First-principles data

Q: What does LAK on r²SCAN geometries give for an O atom (bonded to 3 In and 1 Ga; 3.99 Å from the defect) at an O vacancy holding one H (charge +1; as H on metal; the missing O was bonded to 2 In and 1 Ga; nearest metals Ga at 1.8 Å, In at 2.1 Å, In at 2.6 Å, In at 3.2 Å and In at 3.7 Å) in amorphous In-Ga-Zn oxide (In:Ga:Zn = 3:1:1) (remark: such values missed their lab check; a learned potential made the glass)?
A: The ¹⁷O C_Q is -1.98 MHz.

Task: estimate the DFT-HSE06 result for F on N's site next to In on Ga's site in wurtzite GaN (P63mc) (in its lowest form at each charge) (remark: not checked against measurements).
Answer: relaxation volume in charge state 0 11.2 Å³, biaxial strain coefficient of the formation energy, (001) plane, tensile strain positive, charge state q = 0 -153 meV/%, dE_f/dε for uniaxial stress ∥ [100] (ε > 0 in tension, q = 0, min. over orientations) -85 meV/% and strain derivative of the defect formation energy for uniaxial stress along [100] (tensile strain positive), charge state 0, maximum over defect orientations 8 meV/%

Task: estimate the ωB97M-V/SMD//B3LYP-D4 result for Si-Si cleavage by NH2O⁻(aq) in silicon modeled as the SiH3-SiH3 cluster (associative pathway, 3 additional explicit waters, etchant concentration 1 mol/L) (remark: this method missed its lab check).
Answer: electronic energy of the reactant complex relative to the isolated reactants -32.2 kJ mol⁻¹, electronic energy of formation of the first intermediate (adduct) from the isolated reactants -47.5 kJ mol⁻¹, ΔEel(separated reactants → IM2, bond broken and new group on the central atom) -14.9 kJ mol⁻¹, relative electronic energy of TS3 (H transfer, separated reactants set to zero) -2.3 kJ mol⁻¹ and electronic energy of the product complex relative to the isolated reactants -133.6 kJ mol⁻¹

Task: estimate the r²SCAN+rVV10//rev-vdW-DF2 result for CH2CHCCH adsorbed on Si/Ti-terminated Ti5Si3(0001) (remark: the same calculation in rev-vdW-DF2 missed its lab check on binding energies; run without spin, with rev-vdW-DF2's change with spin added; the program warned about an electronic state).
Answer: Gibbs adsorption energy within the harmonic approximation at 200 °C and 10 Pa -3.49 eV, Gibbs adsorption energy within the harmonic approximation at 300 °C and 10 Pa -3.19 eV and Gibbs adsorption energy within the harmonic approximation at 400 °C and 10 Pa -2.89 eV